DFT results

Task: estimate the r2SCAN meta-GGA result for Ti2Ag (I4/mmm).
Answer: resistivity times mean free path, ρλ (in the basal plane) 18.42 10⁻¹⁶ Ω m² and resistivity times mean free path, ρλ (along c) 11.00 10⁻¹⁶ Ω m²

Task: estimate the r2SCAN meta-GGA result for VPd2Zn (P4/mmm) (on the lattice of VPd2Au).
Answer: resistivity times mean free path, ρλ (in the basal plane) 10.99 10⁻¹⁶ Ω m² and resistivity times mean free path, ρλ (along c) 11.24 10⁻¹⁶ Ω m²

Q: What does DFT (PBEsol) give for Cu3Ni (I4/mmm)?
A: The resistivity times mean free path, ρλ (in the basal plane) is 8.545 10⁻¹⁶ Ω m² and the resistivity times mean free path, ρλ (along c) is 7.298 10⁻¹⁶ Ω m².

Q: What does DFT (PBEsol) give for NbWMo (P3m1)?
A: The resistivity times mean free path, ρλ (in the basal plane) is 7.430 10⁻¹⁶ Ω m² and the resistivity times mean free path, ρλ (along c) is 7.205 10⁻¹⁶ Ω m².

Q: What does DFT (PBEsol) give for TaAgNiCu (I-4m2)?
A: The resistivity times mean free path, ρλ (in the basal plane) is 13.29 10⁻¹⁶ Ω m² and the resistivity times mean free path, ρλ (along c) is 15.60 10⁻¹⁶ Ω m².

Q: What does r2SCAN meta-GGA give for TiTaAgC (R3m)?
A: The resistivity times mean free path, ρλ (in the basal plane) is 37.47 10⁻¹⁶ Ω m² and the resistivity times mean free path, ρλ (along c) is 52.97 10⁻¹⁶ Ω m².

Q: What does DFT (PBEsol) give for La2Al2Se (R-3m)?
A: The resistivity times mean free path, ρλ (in the basal plane) is 33.92 10⁻¹⁶ Ω m², the resistivity times mean free path, ρλ (along c) is 32.87 10⁻¹⁶ Ω m², the Poisson's ratio (Hill average) is 0.230, the longitudinal speed of sound in a polycrystal is 4.949 km/s, the transverse speed of sound in a polycrystal is 2.932 km/s and the elastic Debye temperature is 327.2 K.

Task: estimate the AM05 result for NbNi (P4/mmm).
Answer: resistivity times mean free path, ρλ (in the basal plane) 5.960 10⁻¹⁶ Ω m² and resistivity times mean free path, ρλ (along c) 6.175 10⁻¹⁶ Ω m²

Q: What does r2SCAN meta-GGA give for TiZrIn (I4mm)?
A: The resistivity times mean free path, ρλ (in the basal plane) is 12.20 10⁻¹⁶ Ω m² and the resistivity times mean free path, ρλ (along c) is 98.71 10⁻¹⁶ Ω m².

Q: What does DFT (PBEsol) give for TiAuIn (P63/mmc)?
A: The resistivity times mean free path, ρλ (in the basal plane) is 25.34 10⁻¹⁶ Ω m², the resistivity times mean free path, ρλ (along c) is 4.722 10⁻¹⁶ Ω m², the Poisson's ratio (Hill average) is 0.342, the longitudinal speed of sound in a polycrystal is 4.171 km/s, the transverse speed of sound in a polycrystal is 2.045 km/s and the elastic Debye temperature is 260.7 K.

Task: estimate the r2SCAN meta-GGA result for Zr2InN (R-3m) (constrained to the Ti2InN lattice).
Answer: resistivity times mean free path, ρλ (in the basal plane) 16.66 10⁻¹⁶ Ω m² and resistivity times mean free path, ρλ (along c) 18.30 10⁻¹⁶ Ω m²

Q: What does DFT (PBEsol) give for ScTaC2 (R-3m) (constrained to the YTaC2 lattice)?
A: The resistivity times mean free path, ρλ (in the basal plane) is 23.91 10⁻¹⁶ Ω m² and the resistivity times mean free path, ρλ (along c) is 29.78 10⁻¹⁶ Ω m².